{"compound": "orthorhombic Pd2Sn (010)", "system": "6.5 Å thin film", "method": "DFT-r2SCAN", "mean nearest-neighbour distance [Å]": 2.690, "film thickness (nucleus to nucleus) [Å]": 4.637, "closest atom–atom distance [Å]": 2.666}
{"compound": "FeSi2 (101)", "space_group": "P4/mmm", "system": "9.5 Å thin film", "method": "DFT-r2SCAN", "mean nearest-neighbour distance [Å]": 2.275, "film thickness (nucleus to nucleus) [Å]": 8.051, "closest atom–atom distance [Å]": 2.233}
{"compound": "In2ZrTe3 (010)", "space_group": "C2/m", "system": "6.4 Å thin film", "method": "DFT-r2SCAN", "mean nearest-neighbour distance [Å]": 2.956, "film thickness (nucleus to nucleus) [Å]": 4.909, "closest atom–atom distance [Å]": 2.829}
{"compound": "La4Ag3Sn (100)", "space_group": "I4/mmm", "system": "5.4 Å thin film", "method": "DFT-r2SCAN", "mean nearest-neighbour distance [Å]": 3.102, "film thickness (nucleus to nucleus) [Å]": 2.826, "closest atom–atom distance [Å]": 3.035}